Simulation summary

DFT-r2SCAN gives K at the Mg position in MgZn3Se4 in P-43m, #215 (atomically ordered alloy) a distance from the K atom to its nearest neighbour, Se (charge +1) of 2.95 Å, a displacement of the K atom from the lattice site (charge +1) of 1.28 Å, a distance from the K atom to its nearest neighbour, Se (charge 0) of 2.83 Å, a displacement of the K atom from the lattice site (charge 0) of 0.48 Å, a distance from the K atom to its nearest neighbour, Se (charge -1) of 2.90 Å and a displacement of the K atom from the lattice site (charge -1) of 0.08 Å.
DD-RSH-CAM gives the K interstitial in orthorhombic Sb2Se3 in Pnma, #62 a distance from the K atom to its nearest neighbour, Se (charge +1) of 3.01 Å.